Simulation summary

Formula; System; Theory; Remark; d(Co–N) at the transition state for the bond being cleaved [Å]; Imaginary frequency of the transition state (magnitude, rigid slab) [cm-1]; q_Bader(ads) at the TS [e]; Zero-point energy contribution to the forward activation barrier [eV]
reaction Co(tmeda)Cl2* → CoCl2* + tmeda* on Si-terminated CoSi2(111) precovered with 5.4 CH3 per nm²; 1.49 nm² cell, tmeda: tetramethylethylenediamine; rev-vdW-DF2; "the surface itself rearranges; DFT didn't follow the whole path"; 3.16; 35; -0.67; 0.01